SbSe<sub>6</sub>Te<sub>2</sub> (space group C2/m) was studied in r2SCAN+rVV10, where its ε<sub>2</sub> at 3 eV excluding the intraband (Drude) term equals 25 and its ε<sub>2</sub> at 5 eV excluding the intraband (Drude) term equals 5.9.